compound & space group & case & method & direction-averaged hole mass m$_h$ (harmonic mean) [mₑ] \\
\hline
Mo$_2$SSe$_3$ & P$\bar{3}$m1 & under biaxial strain of +0.75% in the (0001) plane & r²SCAN+D3(BJ) & 0.928 \\